Computed values

Task: estimate the GGA-PBEsol result for RuTi<sub>3</sub> (Immm) (remark: without LO-TO splitting).
Answer: maximum zone-center phonon frequency (no LO-TO splitting) 289 cm^-1

Q: What does r²SCAN+D3(BJ) give for TiRe3S5Te3 (P3m1) (remark: without LO-TO splitting)?
A: The maximum zone-center phonon frequency (no LO-TO splitting) is 413 cm^-1.